the dissociation of adsorbed N2H4 into adsorbed NH2NH and H on Ir(111) at an EtCp precoverage of 1.2 nm⁻² (slab cell with a surface area of 1.61 nm²) was studied in harmonic transition-state theory on RPBE//rev-vdW-DF2 (remark: any barrier to entering the layer is left out), where its log10 of the reactive sticking probability at 300 °C, assuming no blocking by the layer equals -6.5.
Within harmonic transition-state theory on RPBE//rev-vdW-DF2, H loss from SiH3N(CH3)2* to give SiH2N(CH3)2* and H* on the Si-terminated (110) facet of Mo3Si already carrying 8.9 Cl adatoms per nm² (slab cell with a surface area of 1.35 nm²) (remark: the layer rearranges into a higher form than its reference, and a lower one may exist; may be too fast, as any rise to the separated fragments isn't counted) is found to have a log10 of the reactive sticking probability at 300 °C, assuming no blocking by the layer of -31.4.